First-principles data

According to r2SCAN, the (001) face of CrAg5F8 (Pnnm) has an adsorption energy of intact H2 (r²SCAN) of -0.23 eV.
At the r2SCAN level, the (511) face of In2AuPdRh (Cmmm) shows an adsorption energy of intact H2 (r²SCAN) of -0.54 eV.